Calculated properties

1. Ti5Pt3 in No. 193, neutral vacancy on the titanium sublattice (V_Ti) (15-fold site), 32-atom supercell: HSEsol density of states within about 0.4 eV of the Fermi energy 0.709 states/eV per atom
2. HfCoAl2 in P4/mmm: optB86b-vdW density of states within about 0.4 eV of the Fermi energy 0.666 states/eV per atom, spin polarisation of the electronic states near the Fermi level -3.13 %, highest spin moment of any atom 0.398 μ_B
3. WTi2SiC4 in No. 156: DFT-HSE06 density of states within about 0.4 eV of the Fermi energy 0.252 states/eV per atom
4. ScZrN in P3m1: DFT-HSE06 density of states within about 0.4 eV of the Fermi energy 0.496 states/eV per atom
5. Y8GaAl2 in No. 2, neutral gallium self-interstitial (Ga_i), 33-atom supercell: DFT-r2SCAN density of states within about 0.4 eV of the Fermi energy 0.900 states/eV per atom
6. ordered Ta0.4Nb0.6Ru in No. 10: DFT-HSE06 density of states within about 0.4 eV of the Fermi energy 0.422 states/eV per atom
7. Ti2PdSi2 in No. 127: DFT-HSE06 density of states within about 0.4 eV of the Fermi energy 0.362 states/eV per atom
8. NbW3Se5Te3 in No. 156, nitrogen on the selenium site (N_Se) (site 3 of 5), 1-in-15 replacement: rVV10 density of states within about 0.4 eV of the Fermi energy 0.351 states/eV per atom
9. ZrNbMoIr in No. 216, neutral zirconium antisite on the iridium site (Zr_Ir), 32-atom supercell: DFT-HSE06 density of states within about 0.4 eV of the Fermi energy 0.368 states/eV per atom
10. H-phase Ti2AlC, platinum on the titanium site (Pt_Ti), 6.25% Pt substitution: HSEsol density of states within about 0.4 eV of the Fermi energy 0.281 states/eV per atom
11. PtSi2 in No. 58, bismuth on the silicon site (Bi_Si), 1-in-16 replacement: r2SCAN-L density of states within about 0.4 eV of the Fermi energy 0.346 states/eV per atom
12. La10Ag8ZnCu in No. 139: DFT-PBEsol density of states within about 0.4 eV of the Fermi energy 1.065 states/eV per atom, max. Γ phonon freq. (computed cell) 137.0 1/cm, enthalpy of mixing ΔH_mix from the P4/mmm end members La5Ag4Cu and La5Ag4Zn 3.624 meV atom⁻¹